Calculated properties

With the Bethe-Salpeter equation (on r²SCAN's bands), we obtain for Ca₇Ge₄Cl₂₈ (P-1) a binding energy of the lowest singlet exciton by the Bethe-Salpeter equation of 1.979 eV, a height of the lowest singlet exciton above the lowest triplet of 858.3 meV, a best-polarised oscillator strength of the first bright exciton of 0.9 per nm³, a total oscillator strength of the first bright exciton of 0.31 per nm³, a separation of the lowest singlet from the first that isn't dark of 41 meV and a height of the first bright exciton above the lowest singlet of 93 meV.
Calculations on calcite-type scandium borate (gap: G0W0) with the Bethe-Salpeter equation (on r²SCAN's bands) yield a binding energy of the lowest singlet exciton by the Bethe-Salpeter equation of 1.048 eV, a height of the first bright exciton above the lowest singlet of 0.000 meV, a separation of the lowest singlet from the first that isn't dark of 0.000 meV, a total oscillator strength of the first bright exciton of 0.62 per nm³, a best-polarised oscillator strength of the first bright exciton of 1.8 per nm³ and a height of the lowest singlet exciton above the lowest triplet of 57.7 meV.